formula & symmetry & theory & remark & mean electron mass [m_e] \\
\hline
Mg6Cd2Zn4Te9S3 & Pm & DFT-PBEsol & - & 0.12 \\
Sr2ScO3F & P4/nmm & DFT-PBEsol & - & 0.45 \\
Ba3Lu2O6 (barium lutetium oxide) & I4/mmm & EV93 & - & 1.20 \\
Sc2InGa2N5 (scandium indium gallium nitride) & C2/m & DFT-PBEsol & doubtful & 0.53 \\
CaZnO2 (calcium zinc oxide) & Pnma & DFT-PBEsol & - & 0.33 \\
Hf3ZrNi4Ga2BiSb & C2 & SG4 & doubtful & 0.52 \\
Ag2Ga2SeTe3 & C2 & AM05 & - & 0.04 \\
BaSrBi4O12 (barium strontium bismuth oxide) & C2/m & r2SCAN+rVV10 & - & 0.42 \\
Li2CdSiS4 & I-4 & DFT-HSE06 & - & 0.36 \\
SrCuO4 (strontium copper oxide) & P-1 & r2SCAN+D3(BJ) & doubtful & 1.39 \\
GaAlS3 (gallium aluminum sulfide) & Cmc2_1 & HSEsol & - & 0.43 \\
BaPdO3 & C2/m & r2SCAN+rVV10 & doubtful & 1.10 \\